Calculated properties

r2SCAN+rVV10 run on tetragonal Cs2Cu2TiSe4 (space group P4_2/mcm, No. 132) finished: density ρ = 5.20 g/cc, energy relative to competing phases = -61 meV per atom, E_coh per atom = 3.99 eV per atom
r2SCAN run on SrMgSn3 (space group I4mm) finished: density ρ = 5.15 g/cc, energy relative to competing phases = 136 meV per atom, E_coh per atom = 2.96 eV per atom, density of states at the Fermi level = 0.39 per eV per atom
r2SCAN+rVV10 run on monoclinic KB2F7 (space group Cm, No. 8) finished: density ρ = 2.33 g/cc, E_coh per atom = 5.12 eV per atom
r2SCAN+D4 run on tetragonal TeCl2F2 (space group P-42_1m, No. 113) finished: density ρ = 3.45 g/cc, energy relative to competing phases = 34 meV per atom
r2SCAN run on LiCuSi (space group P-3m1) finished: density ρ = 4.20 g/cc, energy relative to competing phases = 134 meV per atom, E_coh per atom = 3.47 eV per atom, density of states at the Fermi level = 0.23 per eV per atom
r2SCAN+rVV10 run on alpha-aluminum orthoarsenate finished: density ρ = 3.45 g/cc, energy relative to competing phases = 35 meV per atom, E_coh per atom = 5.24 eV per atom; vs experiment: density 3.36 g/cm³ (trigonal, 293 K, X-ray density)
r2SCAN run on Ti5Ru6Sb3 (space group R3m) finished: density ρ = 8.63 g/cc, energy relative to competing phases = 17 meV per atom, E_coh per atom = 5.60 eV per atom, density of states at the Fermi level = 0.67 per eV per atom
r2SCAN run on rhombohedral cesium triiodogermanate finished: density ρ = 4.36 g/cc, energy relative to competing phases = -16 meV per atom, E_coh per atom = 2.59 eV per atom
r2SCAN run on CaHgO2 (space group R-3m) finished: density ρ = 6.55 g/cc, energy relative to competing phases = -106 meV per atom
r2SCAN run on orthorhombic CaYNiH5 (space group Imm2, No. 44) finished: density ρ = 4.02 g/cc, E_coh per atom = 3.41 eV per atom, density of states at the Fermi level = 0.203 per eV per atom
r2SCAN run on hexagonal barium digermanide (space group P6/mmm, No. 191) finished: density ρ = 5.52 g/cc, energy relative to competing phases = 94 meV per atom, E_coh per atom = 3.80 eV per atom, density of states at the Fermi level = 0.47 per eV per atom; vs experiment: BaGe2 (orthorhombic BaSi2 type, Pnma): density 5.14 g/cm³
rev-vdW-DF2 run on CuBi (space group Pmma) finished: density ρ = 10.32 g/cc, energy relative to competing phases = 57 meV per atom, density of states at the Fermi level = 0.35 per eV per atom
r2SCAN run on scheelite-type samarium orthoarsenate finished: density ρ = 6.52 g/cc, energy relative to competing phases = -262 meV per atom
r2SCAN run on trigonal CaZn7O8 (space group P3m1, No. 156) finished: density ρ = 5.24 g/cc, energy relative to competing phases = 39 meV per atom, E_coh per atom = 3.99 eV per atom
r2SCAN run on CaPtSi (space group P213) finished: density ρ = 6.85 g/cc, energy relative to competing phases = -34 meV per atom, E_coh per atom = 5.22 eV per atom, density of states at the Fermi level = 0.18 per eV per atom
r2SCAN+U run on monoclinic Li3CuMnO5 (space group C2/m, No. 12) finished: density ρ = 4.27 g/cc, energy relative to competing phases = 65 meV per atom
r2SCAN run on rhombohedral Li4TiAlB4 (space group R-3m, No. 166) finished: density ρ = 1.88 g/cc, energy relative to competing phases = 59 meV per atom, E_coh per atom = 4.36 eV per atom, density of states at the Fermi level = 0.24 per eV per atom
r2SCAN run on monoclinic BaBe2(PO4)2 (space group C2/c, No. 15) finished: density ρ = 3.38 g/cc, energy relative to competing phases = 55 meV per atom, E_coh per atom = 5.88 eV per atom; vs experiment: BaBe2(PO4)2 (minjiangite, P6/mmm): density 3.49 g/cm³ (single crystal, calculated from X-ray cell)
r2SCAN run on GaAlO3 (space group R3c) finished: density ρ = 5.32 g/cc, energy relative to competing phases = 14 meV per atom, E_coh per atom = 5.67 eV per atom
r2SCAN run on Cu3Au-type PdCu3 finished: density ρ = 9.96 g/cc, energy relative to competing phases = -11 meV per atom, E_coh per atom = 4.04 eV per atom, density of states at the Fermi level = 0.37 per eV per atom
r2SCAN run on K2TeF6 (space group P-3) finished: density ρ = 3.63 g/cc, energy relative to competing phases = 65 meV per atom, E_coh per atom = 3.62 eV per atom
r2SCAN+rVV10 run on tetragonal Cs2SBr4 (space group P4/mmm, No. 123) finished: density ρ = 3.61 g/cc, energy relative to competing phases = 84 meV per atom, E_coh per atom = 2.65 eV per atom
r2SCAN run on hexagonal CaRhCuZn3 (space group P-6m2, No. 187) finished: density ρ = 6.79 g/cc, E_coh per atom = 3.02 eV per atom, density of states at the Fermi level = 0.367 per eV per atom
r2SCAN run on orthorhombic ordered Rb0.25Na0.75MgF3 (space group Cmcm, No. 63) finished: density ρ = 3.35 g/cc, energy relative to competing phases = 28 meV per atom, E_coh per atom = 4.56 eV per atom
r2SCAN+rVV10 run on trigonal MgAlTe2I (space group P3m1, No. 156) finished: density ρ = 4.52 g/cc, energy relative to competing phases = 19 meV per atom, E_coh per atom = 3.23 eV per atom
r2SCAN run on cubic Na2BaPb (space group F-43m, No. 216) finished: density ρ = 4.66 g/cc, E_coh per atom = 2.13 eV per atom, density of states at the Fermi level = 0.016 per eV per atom
r2SCAN run on trigonal KPt6B4 (space group P-3m1, No. 164) finished: density ρ = 12.06 g/cc, energy relative to competing phases = 85 meV per atom, E_coh per atom = 5.70 eV per atom, density of states at the Fermi level = 0.57 per eV per atom
r2SCAN run on cubic cesium metatantalate (space group Fd-3m, No. 227) finished: density ρ = 7.52 g/cc, energy relative to competing phases = 73 meV per atom, E_coh per atom = 6.22 eV per atom
optB86b-vdW run on monoclinic Bi2ClF (space group C2/m, No. 12) finished: density ρ = 7.59 g/cc, energy relative to competing phases = 72 meV per atom
r2SCAN run on BeGeO3 (space group Cc) finished: density ρ = 3.78 g/cc, energy relative to competing phases = 98 meV per atom, E_coh per atom = 5.43 eV per atom
r2SCAN run on TaNiP2 (space group Pnma) finished: density ρ = 8.95 g/cc, energy relative to competing phases = 288 meV per atom, E_coh per atom = 5.31 eV per atom, density of states at the Fermi level = 0.41 per eV per atom
r2SCAN+rVV10 run on YBr4O(ClO2) (space group P-1) finished: density ρ = 4.03 g/cc, energy relative to competing phases = 215 meV per atom, E_coh per atom = 3.21 eV per atom